Calculated properties

1T-NbTe2 (P-3m1) by r²SCAN+rVV10, from the optical spectrum → plasma energy of the free electrons 3.39 eV
Li₁₁ZrAs₅ (Cm) by hybrid DFT (HSE06) → calculated band gap 1.32 eV
ScNiAl₂ (Cmcm) by DFT (r2SCAN) → calculated band gap 0.00 eV
(001) Pd₂Se₃ surface (Pmmn) by r²SCAN+rVV10 → surface energy 0.15 J/m2